[mBEEF] SrMg2Bi2O8 (No. 148): hole effective mass (harmonic mean over directions) = 2.974 mₑ
[WC] TiO2 (P3121) (remark: doubtful): hole effective mass (harmonic mean over directions) = 1.611 mₑ; vs measured: TiO2 (anatase, I41/amd): hole mass = 0.8 m_e
[rev-vdW-DF2] ordered Ga0.75Al0.25Se0.5S0.5 (No. 156), +2.4% strain along the [1-100] axis, no transverse cell relaxation: hole effective mass (harmonic mean over directions) = 0.353 mₑ, energy relative to the unstrained structure = 3.765 meV per atom, applied uniaxial stress (σ > 0 for tension) = 2.270 GPa
[r2SCAN meta-GGA] silicon carbide (SiC) (No. 156), -2% strain applied along the [1-100] axis: hole effective mass (harmonic mean over directions) = 0.603 mₑ, median photon energy hν for optical transitions = 8.089 eV, energy relative to the unstrained structure = 6.624 meV per atom, applied uniaxial stress (σ > 0 for tension) = -10.23 GPa; vs measured: unstrained SiC (6H, P63mc): hole mass = 1 m_e (single overall value)
[r2SCAN meta-GGA] Mn2GeI6 (No. 12): hole effective mass (harmonic mean over directions) = 0.785 mₑ, maximum spin magnetic moment on a single atom = 4.470 Bohr magnetons
[TASK] C8H6Se2 (No. 14), lattice fixed to that of C8H6S2: hole effective mass (harmonic mean over directions) = 3.199 mₑ
[r2SCAN meta-GGA] BeCd3TeSe3 (R3m): hole effective mass (harmonic mean over directions) = 0.360 mₑ
[rVV10] neon (Ne) (No. 225) (remark: doubtful): hole effective mass (harmonic mean over directions) = 5.450 mₑ
[optB88-vdW] AuSbTe (No. 15): hole effective mass (harmonic mean over directions) = 0.217 mₑ
[PBEsol+D3(BJ)] bismuth telluride (Bi2Te3) (No. 164), biaxially strained by +2% in the (0001) plane: hole effective mass (harmonic mean over directions) = 0.365 mₑ; vs measured: unstrained Bi2Te3 (R-3m): hole mass = 0.21 m_e (300 K)
[rSCAN] LuTaS4 (No. 13): hole effective mass (harmonic mean over directions) = 0.478 mₑ
[r2SCAN+D3(BJ)+SOC] C10H6Se2 (P-1), on the lattice of C10H6S2: hole effective mass (harmonic mean over directions) = 2.138 mₑ
[vdW-DF-cx] ordered Sn1.5SiGe0.5N4 (No. 8), P = 10 GPa: hole effective mass (harmonic mean over directions) = 0.700 mₑ
[PBEsol+D3(BJ)] LaSH (No. 187), P = 9 GPa: hole effective mass (harmonic mean over directions) = 0.369 mₑ
[HSE06 hybrid DFT] CaAgTeF (No. 129), -0.5% strain applied along the [001] axis (remark: doubtful): hole effective mass (harmonic mean over directions) = 0.577 mₑ
[DFT-LDA] SnMg2F6 (No. 189): hole effective mass (harmonic mean over directions) = 2.931 mₑ